First-principles data

With GGA-PBEsol, we obtain for a neutral germanium vacancy (V_Ge) (next to 4 Ge) in monoclinic Ge₂SiC in Cm, No. 8 (32-atom cell) a density of states within about 0.4 eV of the Fermi level of 0.098 states/eV per atom. Calculations on a neutral scandium vacancy (V_Sc) in hexagonal AuScGe in P6₃mc, No. 186 (36-atom cell) with LDA yield a density of states within about 0.4 eV of the Fermi level of 0.262 states/eV per atom. With LDA, we obtain for trigonal Si₃C in P3m1, No. 156 a density of states within about 0.4 eV of the Fermi level of 0.230 states/eV per atom. Calculations on carbon-site phosphorus (P_C) in tetragonal Si₃CGe₂ in I-4m2, No. 119 (1 in 5) with GGA-PBEsol yield a density of states within about 0.4 eV of the Fermi level of 0.157 states/eV per atom. With PBE+D3(BJ), we obtain for In substituting for Sn in NbSnS4 in P-3m1 (1 in 4) a density of states within about 0.4 eV of the Fermi level of 0.444 states/eV per atom. Calculations on monoclinic Nb₂TaN₃ in Cm, No. 8 with vdW-DF-C09 yield a density of states within about 0.4 eV of the Fermi level of 0.105 states/eV per atom. Calculations on rhombohedral Al₃GaEu₂ in R-3m, No. 166 with GGA-PBEsol yield a density of states within about 0.4 eV of the Fermi level of 1.312 states/eV per atom, a spin polarisation near the Fermi level of 65.95 % and a largest spin moment on one atom of 6.527 μB. With WC, we obtain for hexagonal TlLaMg in P-62m, No. 189 a density of states within about 0.4 eV of the Fermi level of 0.512 states/eV per atom. Calculations on silicon-site arsenic (As_Si) (site 2 of 2) in trigonal SnGe₅Si₂ in P3m1, No. 156 (1 in 8) with optB86b-vdW yield a density of states within about 0.4 eV of the Fermi level of 0.146 states/eV per atom. With r²SCAN, we obtain for a neutral molybdenum-on-arsenic antisite (Mo_As) (next to 2 Hf and 4 Mo) in orthorhombic MoHfAs₂ in Imm2, No. 44 (36-atom cell) a density of states within about 0.4 eV of the Fermi level of 0.292 states/eV per atom. With AM05, we obtain for a neutral N interstitial in AlB2-type NbB2 in P6/mmm (24-atom cell) a density of states within about 0.4 eV of the Fermi level of 0.319 states/eV per atom. Calculations on Pt substituting for Ni (next to 4 Ga and 8 Ni) in Ni6GaSi in P4/mmm (1 in 24) with GGA-PBEsol (remark: doubtful) yield a density of states within about 0.4 eV of the Fermi level of 0.718 states/eV per atom, a spin polarisation near the Fermi level of -16.05 % and a net spin moment of the cell of 2.629 μB. Calculations on aluminum-site silicon (Si_Al) (4-fold site) in tetragonal Al₄Ba in I4/mmm, No. 139 (5% Si) with vdW-DF-cx yield a density of states within about 0.4 eV of the Fermi level of 0.288 states/eV per atom. Calculations on monoclinic Ni₂GeSi in P2₁/m, No. 11 with PW91 yield a density of states within about 0.4 eV of the Fermi level of 0.321 states/eV per atom. With GGA-PBE, we obtain for monoclinic Si₇GeC₃Sn₃ in Cm, No. 8 a density of states within about 0.4 eV of the Fermi level of 0.137 states/eV per atom. With GGA-PBE, we obtain for a neutral molybdenum-on-aluminum antisite (Mo_Al) (next to 9 Al and 3 Nb) in rhombohedral Al₁₀MoNb in R-3, No. 148 (48-atom cell) a density of states within about 0.4 eV of the Fermi level of 0.277 states/eV per atom. Calculations on nitrogen-site oxygen (O_N) in tetragonal calcium pernitride in I4/mmm, No. 139 (1 in 16) with GGA-PBEsol yield a density of states within about 0.4 eV of the Fermi level of 0.457 states/eV per atom. Calculations on hexagonal WNbSe₄ in P-6m2, No. 187 with GGA-PBE yield a density of states within about 0.4 eV of the Fermi level of 0.390 states/eV per atom. Calculations on orthorhombic Hg₂SrSi₂ in Imm2, No. 44 (under -1.2% of biaxial strain in the (001) plane (on the ordered crystal's own axes)) with PBE+D4 yield a density of states within about 0.4 eV of the Fermi level of 0.300 states/eV per atom. Calculations on cobalt-site magnesium (Mg_Co) in cubic WCoBa₂O₆ in Fm-3m, No. 225 (1 in 4) with GGA-PBEsol (remark: doubtful) yield a density of states within about 0.4 eV of the Fermi level of 0.254 states/eV per atom and a spin polarisation near the Fermi level of -94.37 %. Calculations on orthorhombic Ta₃Ge₂Si₄ in C222, No. 21 with WC yield a density of states within about 0.4 eV of the Fermi level of 0.306 states/eV per atom. Calculations on carbon-site nitrogen (N_C) (site 1 of 4) in monoclinic GeSi₄C₄Sn in Cm, No. 8 (1 in 12) with GFN1-xTB (tight binding) yield a density of states within about 0.4 eV of the Fermi level of 0.151 states/eV per atom. With rev-vdW-DF2, we obtain for monoclinic TiHfN₂ in P2/m, No. 10 a density of states within about 0.4 eV of the Fermi level of 0.379 states/eV per atom. With optB88-vdW, we obtain for trigonal ReZrSi in P31m, No. 157 a density of states within about 0.4 eV of the Fermi level of 0.276 states/eV per atom. Calculations on zirconium-site vanadium in hexagonal zirconium(III) chloride in P6₃/mcm, No. 193 (1 in 6) with PBE+D3(BJ) yield a density of states within about 0.4 eV of the Fermi level of 0.197 states/eV per atom, a spin polarisation near the Fermi level of 21.81 %, a net spin moment of the cell of 2.55 μB and a largest spin moment on one atom of 2.108 μB. With optB88-vdW, we obtain for tellurium-site phosphorus (P_Te) in rhombohedral PtTe in R-3m, No. 166 (under +1% of biaxial strain in the (0001) plane, 7.14% P) a density of states within about 0.4 eV of the Fermi level of 0.481 states/eV per atom. With r²SCAN, we obtain for Zr substituting for Ta (next to 10 Al and 2 Ta) in Ta3Al5 in Pmmm (under +1.2% of biaxial strain in the (010) plane, 16.7% Zr) a density of states within about 0.4 eV of the Fermi level of 0.421 states/eV per atom. Calculations on iron-site copper (Cu_Fe) (site 1 of 2) in C14 Fe₂Sc (12.5% Cu) with GGA-PBEsol yield a density of states within about 0.4 eV of the Fermi level of 1.006 states/eV per atom, a spin polarisation near the Fermi level of -9.55 %, a net spin moment of the cell of 8.525 μB and a largest spin moment on one atom of 1.498 μB. With r²SCAN, we obtain for Li15Si4 in I-43d (remark: doubtful) a density of states within about 0.4 eV of the Fermi level of 0.224 states/eV per atom. Calculations on YSi2 in P6/mmm with r²SCAN yield a density of states within about 0.4 eV of the Fermi level of 0.499 states/eV per atom. Calculations on monoclinic MoAsP in Cm, No. 8 with LAK yield a density of states within about 0.4 eV of the Fermi level of 0.269 states/eV per atom. With LDA, we obtain for SnNbVS6 in Cm a density of states within about 0.4 eV of the Fermi level of 0.507 states/eV per atom, a largest spin moment on one atom of 0.000 μB and a spin polarisation near the Fermi level of 5.83 %.